HSE06 on r2SCAN geometries run on non-crystalline In-Zn oxide of metal composition In:Zn = 2:1, In atom (with a share of the trapped electrons; neighbours O at 2.05, 2.17, 2.19 and 2.40 Å; nearest metal In at 2.94 Å; 1.55 Å from the defect) at an O vacancy (charge 0; the missing O was bonded to 2 In and 1 Zn; nearest metals In at 1.5 Å, In at 1.9 Å, Zn at 2.1 Å, Zn at 3.6 Å and In at 3.6 Å) (remark: such values missed their lab check, which had only other elements; a learned potential made the glass; includes a lasting rearrangement of the glass) finished: ¹¹⁵In nuclear quadrupole coupling constant (C_Q) = -235 MHz, asymmetry parameter η of the electric field gradient tensor = 0.20
HSE06 ΔSCF run on amorphous Al2O3 on an amorphous InGa3Zn2O8 substrate, Al atom (bonded to 5 O at 1.81 to 2.11 Å; 2.0 Å from the defect's centre; 2.5 Å into the amorphous Al2O3 from the interface) at an O vacancy (charge 0; 1.9 Å into the amorphous Al2O3 from the interface) in a stack (remark: atoms' shifts narrowly missed their lab check; one small model of the interface; the frozen core made Al's shifts 12% off in test molecules) finished: Al 2p core-level shift relative to the same atom in the defect-free structure = 0.60 eV
ωB97M-V/SMD//B3LYP-D4 run on aqueous reaction Si(NH2)2(OH)-NHSiH3 + HF2⁻ (Si–N scission, SiN_x cluster model), 1 extra explicit H2O, etchant concentration 1 mol/L, stepwise via adduct (remark: this method missed its lab check; probably overstates the barrier, as another protonated group would leave first; with so few waters the barrier may be far off; ωB97M-V's Si-N barriers are far below those from measured etch rates) finished: in vacuo electronic energy contribution to the free energy of activation at 25 °C = 90.0 kJ mol⁻¹, continuum solvation correction ΔΔG_solv to the free-energy barrier at 25 °C = 6.0 kJ mol⁻¹, ZPE correction to the activation free energy at 25 °C = -22.9 kJ mol⁻¹, thermal enthalpy contribution to ΔG‡ at 25 °C = 1.8 kJ mol⁻¹, −TΔ‡S (25 °C) = -5.3 kJ mol⁻¹
rev-vdW-DF2 run on unmodified platinum (111), ordered monolayer of the sulfonic acid C10H5F17O3S (R-SO3H → RSO3* + ½ H2, R = 1H,1H,2H,2H-perfluorodecyl), surface density 3 molecules per nm², 1 in each cell (remark: not checked against measurements) finished: SAM formation energy per molecule vs the unfunctionalized surface and gas-phase precursor (negative if exothermic) = -1.03 eV, ΔE_rxn per unit area (vs uncoated surface + gas, negative if exothermic) = -3.1 eV/nm², WF of the uncoated surface = 5.98 eV
HSE06 hybrid DFT run on S_Si + H near the Si4O5N2/Si(001) interface, 2.9 Å from interface 1 on the Si side (remark: one site in one model; not checked against measurements) finished: hydrogen binding energy at ε_F = ε_VBM(Si), taking interstitial H at a depth of 5.5 Å in Si as the reference (positive when binding is favourable) = 1.13 eV, energy gained on trapping H from an interstitial site 5.5 Å deep in the Si with E_F at Si midgap = 1.95 eV, binding energy E_B in the n-type limit (E_F at the Si CBM, reference: H interstitial 5.5 Å into the Si, positive means bound) = 1.75 eV
rev-vdW-DF2 run on the reaction SiBr2N(CH3)2* → SiBrN(CH3)2* + Br* on Si/Ti-terminated C54-TiSi2(131) (axes a < b < c) (remark: not checked against measurements; a bond is so stretched that an adsorbate may be little more than its pieces; a pose with a barely broken bond is lower) finished: ΔE_r (each adsorbed species calculated separately) = -0.58 eV
DD-r2SCAN + one-dimensional multiphonon theory with HSE06 coupling run on hexagonal La2O3 (P-3m1), Cu on La's site, net spin 1 μB at charge -1 and 0 μB at charge -2 (remark: it has rearranged away from the named sites; one vibration describes it poorly; the host also self-traps holes; other routes probably dominate; depends on where the coupling is taken; such values missed their lab check badly, and real capture can be far faster) finished: direct multiphonon-emission cross section for valence-band hole capture at room temperature, q = -2 = 3e-20 cm²
ωB97M-V/C-PCM//B3LYP-D4 run on Ti–O bond cleavage by F⁻ in the titanium silicate cluster model TiF3-OSi(OH)3 in aqueous solution, explicit solvation by 3 further H2O, 1 mol dm⁻³ etchant, mechanism in which the metal first coordinates the new ligand (remark: this method missed its lab check; the vibrations don't confirm a saddle; includes the metal's uptake of water; the metal may hold too few waters; forms with a further bridge, which can be much lower, were left out) finished: Gibbs energy at 25 °C of the second transition state, where the titanium–oxygen bond breaks, referenced to infinitely separated reactants = -57.3 kJ mol⁻¹
DFT (PBEsol) run on defective SrZrO3 in the perovskite structure with 1 O vacancy and 1 Zr-site Ca per 8 f.u., minimum-energy configuration among those sampled, fully optimized, P1 symmetry, a ≤ b ≤ c in pseudocubic notation (remark: not checked against measurements; the cell is polar, so this may be a frozen ferroelectric's response; includes local shifts around the defects) finished: formal-charge ionic polarization = 4.7 μC cm⁻²
HSE06 on r2SCAN geometries run on non-crystalline In-Ga oxide of metal composition In:Ga = 2:1, O atom (bonded to 3 In and 1 Ga; 3.21 Å from the defect) at an O vacancy (charge +2; the missing O was bonded to 3 In; nearest metals In at 2.2 Å, In at 2.3 Å, In at 2.5 Å, In at 3.4 Å and In at 3.4 Å) (remark: such values missed their lab check; a learned potential made the glass) finished: ¹⁷O quadrupole coupling constant (C_Q) = 2.18 MHz
DD-PBE0 on HSE06 geometries run on monoclinic Ga2O3, Ca_Ga-Ga_i complex, charge +1, spin 1/2, on the Ga site with 6 O at a mean 2.00 Å, about C1 symmetry, nucleus: Ca with 6 O at 2.16 to 2.30 Å, part of the defect, 5.9 Å from the atom with the most spin (remark: this charge is never the stable one; the isotropic part lacks core polarization) finished: a_iso for calcium-43 = -0.03 MHz, anisotropic ⁴³Ca hyperfine constant b (A∥ = a + 2b) = -0.04 MHz
r2SCAN-D4/SMD//B3LYP-D4 with no outer waters run on aqueous conversion of [CrO2(C3H3O4)(OH)] (tetrahedral, singlet, ligand bound by 1 carboxyl O, protonated at carboxyl O) to [CrO3(C3H4O4)] (tetrahedral, singlet, ligand bound by 1 carboxyl O, protonated at carboxyl O ×2), balanced by liquid water; ligand, in any protonation state: malonate (remark: not checked against measurements) finished: standard Gibbs free energy change at 25 °C = 10.5 kJ mol⁻¹